Task: estimate the DFT (r2SCAN) result for a neutral Al vacancy defect in Al1 Cu2 Ga1 S4 (space group I-4).
Answer: change of the net moment by a vacancy 1.34 μB

Task: estimate the DFT (r2SCAN) result for a neutral Se vacancy defect in Mg2 Se4 Si1 (space group Pnma).
Answer: change of the net moment by a vacancy 0.00 μB

Task: estimate the DFT (r2SCAN) result for a neutral Ni vacancy defect in Nd1 Ni1 Si2 (space group Cmcm) (remark: 4f moments left out).
Answer: change of the net moment by a vacancy 0.00 μB

Task: estimate the r²SCAN+rVV10 result for a neutral Hf vacancy defect in Cu1 Hf2 Se5 Tl1 (space group Cmcm).
Answer: change of the net moment by a vacancy 0.00 μB

Q: What does DFT (r2SCAN) give for a neutral Zn vacancy defect in Co2 S4 Zn1 (space group Fd-3m)?
A: The change of the net moment by a vacancy is 1.53 μB.

Task: estimate the r²SCAN+U result for a neutral O vacancy defect in pseudobrookite-type CoTi2O5.
Answer: change of the net moment by a vacancy 0.00 μB

Task: estimate the DFT (r2SCAN) result for a neutral Mg vacancy defect in Bi1 Mg2 O4 (space group Fd-3m).
Answer: change of the net moment by a vacancy 0.62 μB

Q: What does r²SCAN+U give for a neutral vanadium vacancy defect in O4 Sn1 V1 (space group P-1)?
A: The change of the net moment by a vacancy is -5 μB.

Task: estimate the DFT (r2SCAN) result for a neutral Cu vacancy defect in Cu2 Se4 Ti1 Zn1 (space group Pmn21).
Answer: change of the net moment by a vacancy 0.00 μB

Q: What does DFT (r2SCAN) give for a neutral Zn vacancy defect in Pd1 Zn3 (space group I4/mmm)?
A: The change of the net moment by a vacancy is 0.00 μB.

Task: estimate the DFT (r2SCAN) result for a neutral O vacancy defect in perovskite NdScO3 (remark: 4f moments left out).
Answer: change of the net moment by a vacancy 0.00 μB

Task: estimate the DFT (r2SCAN) result for a neutral Se vacancy in BiScSe (space group Pnma).
Answer: change of the net moment by a vacancy 0.00 μB

Task: estimate the DFT (r2SCAN) result for a neutral O vacancy defect in Ga1 Ho3 O6 (space group Cmc21) (remark: 4f moments left out).
Answer: change of the net moment by a vacancy 0.00 μB

Task: estimate the r²SCAN+rVV10 result for a neutral Se vacancy defect in Ag1 Al1 Cd2 Se4 (space group I-42m).
Answer: change of the net moment by a vacancy 0.00 μB

Q: What does DFT (r2SCAN) give for a neutral O vacancy defect in Ca2 O8 Pt3 (space group R-3m)?
A: The change of the net moment by a vacancy is 0.00 μB.

Task: estimate the DFT (r2SCAN) result for a neutral N vacancy defect in Hf3 La1 N5 (space group Cmcm).
Answer: change of the net moment by a vacancy 0.99 μB